Calculated properties

1. the reaction CH3NH* → CH3* + NH* on Co/Si-terminated CoSi2(110): r2SCAN+rVV10//rev-vdW-DF2 (remark: not checked against measurements) surface reaction energy ΔE, each adsorbate in its own cell -0.33 eV
2. acac_ad + HCOOH_ad → Hacac_ad + HCOO_ad on the (0001) surface of Co, Hacac: acetylacetone (enol), acac: acetylacetonate: r2SCAN+rVV10//rev-vdW-DF2 (remark: not checked against measurements) surface reaction energy ΔE, each adsorbate in its own cell 0.03 eV
3. reaction Rh(EtCp)(cod)* → Rh(cyclo[CH2CH2CHCHCH2CHCHCH])(EtCp)* + H* on Rh(211), cod: 1,5-cyclooctadiene: RPBE//rev-vdW-DF2 (remark: this method puts whole depositions too far uphill) surface reaction energy ΔE, each adsorbate in its own cell -0.86 eV
4. FSG dielectric (SiOF) with [F] = 7 at.% (Si36F8O68), reaction Si-F + HF → Si-F + HF of one molecule with one Si-F bond, min. found across such bonds: r2SCAN+rVV10 (remark: this method missed its lab check on reaction energies; the glass is a bond-switching model; an exchange, so it measures only a rearrangement of the glass) E(reacted glass) + E(gas-phase by-product) − E(pristine glass) − E(gas-phase reactant) 0.00 eV
5. *CH3NCH + *O → *CH3NC + *OH on Ru(0001): rev-vdW-DF2 (remark: not checked against measurements) surface reaction energy ΔE, each adsorbate in its own cell 0.79 eV
6. elementary step CH3OH* → CH3* + OH* on Al-terminated γ-phase TiAl(110): r2SCAN+rVV10//rev-vdW-DF2 (remark: not checked against measurements; the slab's lower magnetic state isn't used) surface reaction energy ΔE, each adsorbate in its own cell -1.14 eV
7. reaction Rh(Cp)* → Rh* + (Cp)* on Al/Rh-terminated RhAl(110): optB88-vdW//rev-vdW-DF2 (remark: this method puts whole depositions too far uphill) surface reaction energy ΔE, each adsorbate in its own cell 0.86 eV
8. β-Si3N4(0001) with 6.0 NH2 and 6.0 NH per nm², reaction N-SiH2I* + H → N-SiHI* + H2 (hydrogen abstraction by a radical; following N-H* + SiH2I2 → N-SiH2I* + HI; the grafted Si is bonded to one NH of the surface), 1.50 nm² cell: rev-vdW-DF2//r2SCAN+rVV10 (remark: not checked against measurements) reaction energy from separated reactants to separated products -0.92 eV, net energy change for adsorption plus surface reaction, starting from separated reactants and excluding product desorption -0.99 eV, desorption energy of the gaseous byproduct 0.07 eV
9. splitting of chemisorbed MoO2Br into adsorbed MoOBr and an oxygen adatom on Si-terminated MoSi2(112) with the tetragonal structure: RPBE//rev-vdW-DF2 (remark: this method puts whole depositions too far uphill; the surface itself rearranges) surface reaction energy ΔE, each adsorbate in its own cell -0.02 eV
10. a-SiO2 (4.1 OH/nm²), reaction O-H* + MoOF4 → O-MoF4(OH)*, 1.45 nm² supercell: ωB97M-V//r2SCAN+rVV10 (remark: not checked against measurements; one patch of a glass that a learned potential made; the slab has a lower form) reaction energy to the adsorbed products, relative to the separated reactants -0.07 eV
11. surface decomposition of CH3CC* to CH2CC* + H* on the Si termination of NbSi2(10-12): RPBE//rev-vdW-DF2 (remark: not checked against measurements) surface reaction energy ΔE, each adsorbate in its own cell 0.52 eV
12. the reaction CHCHCHCO* → CHCHCHC* + O* on Cu(111): optB88-vdW//rev-vdW-DF2 (remark: not checked against measurements) surface reaction energy ΔE, each adsorbate in its own cell 0.64 eV